Calculated properties

1. Zr2NbMoS8 in Imm2: HSE D(E) averaged from about 0.4 eV below to about 0.4 eV above EF 0.158 states/eV per atom
2. A15 Nb3Ge in Pm-3n: MS2 D(E) averaged from about 0.4 eV below to about 0.4 eV above EF 1.076 states/eV per atom
3. NaBa3Ta2O9 in P-3m1, neutral vacant O site (next to 1 Ta), supercell of 45 atoms: r²SCAN D(E) averaged from about 0.4 eV below to about 0.4 eV above EF 0.514 states/eV per atom
4. Sc2HfGa5 in I4mm, neutral Ga-on-Hf antisite, 64-atom cell: HSE D(E) averaged from about 0.4 eV below to about 0.4 eV above EF 0.356 states/eV per atom
5. Hf2CSe MAX phase: r2SCAN+SOC D(E) averaged from about 0.4 eV below to about 0.4 eV above EF 0.198 states/eV per atom
6. Cu2GeSTe2 in Cm, neutral Cu-on-Ge antisite, 30-atom cell: GGA-PBEsol D(E) averaged from about 0.4 eV below to about 0.4 eV above EF 0.433 states/eV per atom
7. Zr4PtSi in P4/mcc, Ta substituting for Zr, 12.5% Ta: vdW-DF3-opt2 D(E) averaged from about 0.4 eV below to about 0.4 eV above EF 0.921 states/eV per atom
8. Sn3Ge7Si2 in P3m1, Bi substituting for Sn (next to 1 Ge and 3 Sn), 1 in 9: OFR2 D(E) averaged from about 0.4 eV below to about 0.4 eV above EF 0.217 states/eV per atom
9. Ti2NbGe in P21/m: HSE12s D(E) averaged from about 0.4 eV below to about 0.4 eV above EF 0.556 states/eV per atom, formation energy referenced to the Cmcm phases of Ti3Ge and Nb3Ge 14.03 meV atom⁻¹
10. A-site-ordered perovskite YCr4Cu3O12, neutral vacant Cr site, supercell of 40 atoms: GGA-PBEsol D(E) averaged from about 0.4 eV below to about 0.4 eV above EF 0.459 states/eV per atom, degree of spin polarisation around EF 48.62 %, total spin moment per cell 6.443 μ_B, maximum atom-resolved spin moment 1.677 μ_B
11. La6AuGa in C2/m, In substitutional on Ga, 1/4 substitution: GGA-PBEsol D(E) averaged from about 0.4 eV below to about 0.4 eV above EF 1.220 states/eV per atom
12. RuPt8 in I4/mmm: r²SCAN D(E) averaged from about 0.4 eV below to about 0.4 eV above EF 1.490 states/eV per atom
13. α-TiAu: HSE D(E) averaged from about 0.4 eV below to about 0.4 eV above EF 0.382 states/eV per atom
14. Sc4RuInGa2 in R-3m, Hf substitutional on Sc (14-fold site), 1/16 substitution: HSE D(E) averaged from about 0.4 eV below to about 0.4 eV above EF 0.318 states/eV per atom
15. YAu2Al3 in P6/mmm, neutral vacant Al site, supercell of 54 atoms: r²SCAN D(E) averaged from about 0.4 eV below to about 0.4 eV above EF 0.280 states/eV per atom
16. Y2Pd6P3 in P31m, neutral P on the Pd site (10-fold site), supercell of 33 atoms: DFT-LDA D(E) averaged from about 0.4 eV below to about 0.4 eV above EF 0.422 states/eV per atom